r2SCAN ΔSCF on r2SCAN+rVV10 geometries run on bare TiN(100), C atom (bonded to 3 H and Si; one of 3 alike) of intact adsorbed trimethyl(pyrrolidino)silane, coverage 0.86 per nm² (remark: not checked against measurements) finished: initial-state part of the C 1s shift (relative to C bonded to 3 H and Si in gaseous SiMe3(NC4H8), after adding the adsorbate-free surface's work function) = 0.88 eV
r2SCAN ΔSCF on r2SCAN+rVV10 geometries run on bare Ru(0001) surface, C atom (bonded to H, 2 C and Hf; one of 5 alike) of intact adsorbed HfCp2Me2, coverage 0.99 per nm² (remark: not checked against measurements; at best metastable, as a reacted form is lower) finished: initial-state part of the C 1s shift (relative to C bonded to H, 2 C and Hf in gaseous HfCp2Me2, after adding the adsorbate-free surface's work function) = 1.54 eV